Computed values

compound	symmetry	method	remark	enthalpy of mixing ΔH_mix from the Fm-3m end members CoSi2 and PtSi2 [meV per atom]
Co3PtSi8	Pm-3m	r2SCAN-L	doubtful	5.698